Co3 Hf2 Mn1 (R3̄m, rhombohedral), -0.5% biaxial strain in the (0001) plane
functional: HSE06 hybrid DFT
calculated E_gap: 0.0 eV

Al3 Ga1 P2 Sb2 (Amm2, orthorhombic), -1% uniaxial strain along [001]
functional: DD-RSH-CAM
calculated E_gap: 1.1 eV

Br6 Pd1 S2 (P1̄, triclinic)
functional: GLLB-SC
calculated E_gap: 2.0 eV

Ga5 Ir1 La1 (P4/mmm, tetragonal), on the lattice of LaCoGa5
functional: DFT-LDA
calculated E_gap: 0.0 eV

ordered Zn₀.₂Hg₀.₈S (P3m1, trigonal)
functional: r2SCAN meta-GGA
remark: doubtful: the gap is so narrow that the bands may be crossed or inverted
calculated E_gap: 0.1 eV

Mg3MnO4 (Pmmm)
functional: PBEsol+DMFT
calculated E_gap: 4.0 eV

Hg2 S3 Te1 Zn2 (Cm, monoclinic)
functional: WC
calculated E_gap: 0.0 eV

As6 Mo1 Ta1 W4 (P3m1, trigonal), -1.6% uniaxial strain along [0001]
functional: v2-sregTM
calculated E_gap: 0.0 eV

Al1 Ba1 O4 Pr1 (Cmcm, orthorhombic)
functional: HSE06 hybrid DFT
calculated E_gap: 3.7 eV

Mg3 S2 Te1 (P6₃mc, hexagonal)
functional: DFT-LDA
calculated E_gap: 1.3 eV

Y5N3O3 (Pmm2)
functional: HSE06 hybrid DFT
calculated E_gap: 3.3 eV

Mo1 S6 Sr1 W1 (C2/c, monoclinic)
functional: TASK
calculated E_gap: 0.8 eV